1. HfTaMo2 in P4/mmm: r2SCAN theoretical fundamental gap including spin–orbit effects 0.00 eV
2. C13H8Cu2N3O4 in Cc, No. 9: r2SCAN+rVV10 bulk modulus 37 GPa
3. HfPd2Au in P4/mmm, No. 123: r2SCAN CIELAB lightness 73, CIELAB a* (+ red, − green) 3, b* value -2, metric chroma C*ab 3
4. alpha-LiVO(PO4): r2SCAN+U effective mass of electrons at an angle of 3° to the crystallographic b axis 1.4 m0, effective mass of conduction electrons along a direction inclined 4° to the reciprocal lattice vector a* 4.5 m0
5. tetragonal PdO in P4_2/mmc, No. 131: HSE06 theoretical smallest direct gap 0.90 eV, theoretical fundamental gap including spin–orbit effects 0.84 eV, theoretical smallest direct gap including spin–orbit coupling (SOC) 0.84 eV [experiment: optical gap 0.6 eV (298 K, diffuse reflectance), band gap 0.8 eV]
6. CaY3Mg2 in P4/mmm, No. 123: r2SCAN mean atomic volume 31.1 Å3/atom
7. LiAuNpTe3 in Cmcm, No. 63: r2SCAN+rVV10 Np-site μ_spin magnitude (incl. SOC) 3.41 Bohr magnetons
8. Ca4Zn3Si in Pmm2, No. 25: r2SCAN stiffness coefficient c11 82.4 GPa, stiffness coefficient c12 24.5 GPa, stiffness coefficient c13 26.3 GPa, stiffness coefficient c22 61.4 GPa, stiffness coefficient c23 26.1 GPa, stiffness coefficient c33 57.3 GPa